Q: What does PW91 give for a sheet of InS (-1% biaxial strain in its plane)?
A: The CBM depth below vacuum is 3.72 eV.

Task: estimate the revPBE+SOC result for a sheet of Sb2Se2Te (+2.25% biaxial strain in its plane) (remark: doubtful).
Answer: CBM depth below vacuum 5.02 eV

Task: estimate the HSE result for a two-dimensional (2D) nanosheet of InTe.
Answer: CBM depth below vacuum 3.45 eV

Q: What does GGA-PBEsol give for a two-dimensional (2D) nanosheet of ScAsSe$_2$Te (remark: doubtful)?
A: The CBM depth below vacuum is 5.10 eV.

Task: estimate the DFT-LDA result for a two-dimensional (2D) nanosheet of BiAs$_3$Se$_2$Te$_4$ (constrained to the BiSb$_3$Se$_2$Te$_4$ lattice) (remark: doubtful).
Answer: CBM depth below vacuum 5.31 eV

Task: estimate the r²SCAN result for a two-dimensional (2D) nanosheet of In$_3$Se$_2$S (under an in-plane biaxial strain of +0.5%) (remark: doubtful).
Answer: CBM depth below vacuum 4.42 eV

Task: estimate the MS2 result for a two-dimensional (2D) nanosheet of Mo$_3$S$_5$Te (remark: doubtful).
Answer: CBM depth below vacuum 5.01 eV

Q: What does GGA-PBE give for a two-dimensional (2D) nanosheet of SnSSe (under an in-plane biaxial strain of +0.8%) (remark: doubtful)?
A: The CBM depth below vacuum is 5.71 eV.

Task: estimate the GGA-PBE result for a two-dimensional (2D) nanosheet of ZrSe$_2$.
Answer: CBM depth below vacuum 5.10 eV

Q: What does GGA-PBEsol give for a two-dimensional (2D) nanosheet of P (uniaxial Δa/a$_0$ = +1.6% at fixed transverse dimensions, with a the shortest lattice vector)?
A: The CBM depth below vacuum is 4.17 eV.

Q: What does GGA-PBE give for a two-dimensional (2D) nanosheet of Mo$_3$WSSe$_7$ (remark: doubtful)?
A: The CBM depth below vacuum is 3.94 eV.

Task: estimate the LAK result for a two-dimensional (2D) nanosheet of MoTe$_2$.
Answer: CBM depth below vacuum 3.81 eV

Task: estimate the GGA-PBE result for a sheet of BiSb5Te9 (-2% uniaxial strain in its plane, at right angles to a shortest lattice vector).
Answer: CBM depth below vacuum 4.31 eV

Q: What does r²SCAN give for a two-dimensional (2D) nanosheet of GaSe?
A: The CBM depth below vacuum is 3.59 eV.

Task: estimate the HSEsol result for a two-dimensional (2D) nanosheet of HSnPSe$_3$.
Answer: CBM depth below vacuum 3.76 eV

Task: estimate the DFT-LDA result for a two-dimensional (2D) nanosheet of SnMgS$_2$ (uniaxially strained by +2% along a shortest lattice vector) (remark: doubtful).
Answer: CBM depth below vacuum 4.75 eV

Q: What does GGA-PBEsol give for a two-dimensional (2D) nanosheet of W$_3$MoSe$_8$ (under an in-plane biaxial strain of +1%)?
A: The CBM depth below vacuum is 3.73 eV.

Task: estimate the GGA-PBEsol result for a two-dimensional (2D) nanosheet of Sn$_2$GeSe$_6$.
Answer: CBM depth below vacuum 5.49 eV

Task: estimate the r2SCAN+D3(BJ)-ATM result for a two-dimensional (2D) nanosheet of AlN.
Answer: CBM depth below vacuum 2.08 eV

Q: What does GGA-PBE give for a two-dimensional (2D) nanosheet of MnCl$_3$?
A: The CBM depth below vacuum is 5.89 eV.

Task: estimate the GGA-PBEsol result for a sheet of HfO2.
Answer: CBM depth below vacuum 3.14 eV

Q: What does optB88-vdW give for a two-dimensional (2D) nanosheet of GeTe?
A: The CBM depth below vacuum is 3.57 eV.

Task: estimate the GGA-PBEsol result for a two-dimensional (2D) nanosheet of BiSbSe$_3$.
Answer: CBM depth below vacuum 5.03 eV

Task: estimate the WC result for a sheet of WMoSe4.
Answer: CBM depth below vacuum 3.72 eV

Task: estimate the r²SCAN result for a two-dimensional (2D) nanosheet of MoWS$_4$ (+1% in-plane uniaxial strain perpendicular to the shortest lattice vector).
Answer: CBM depth below vacuum 4.28 eV

Q: What does GGA-PBEsol give for a 2D sheet of GeInSbTe4 (same cell size and shape as GeBiSbTe4) (remark: doubtful)?
A: The CBM depth below vacuum is 4.87 eV.

Q: What does GGA-PBEsol give for a two-dimensional (2D) nanosheet of NaSbSeTe (uniaxially strained by +2.4% along a shortest lattice vector)?
A: The CBM depth below vacuum is 4.47 eV.

Q: What does GGA-PBEsol give for a sheet of ScBCO (on the lattice of InBCO) (remark: doubtful)?
A: The CBM depth below vacuum is 4.31 eV.

Task: estimate the GGA-PBE result for a two-dimensional (2D) nanosheet of PtAsF (+3% in-plane uniaxial strain perpendicular to the shortest lattice vector) (remark: doubtful).
Answer: CBM depth below vacuum 4.12 eV

Task: estimate the GGA-PBE result for a sheet of Ga4SeS5.
Answer: CBM depth below vacuum 3.76 eV

Task: estimate the GGA-PBE result for a sheet of GeSSe (on the lattice of SnSSe).
Answer: CBM depth below vacuum 6.19 eV

Task: estimate the HSE06@PBE result for a two-dimensional (2D) nanosheet of GeS.
Answer: CBM depth below vacuum 2.90 eV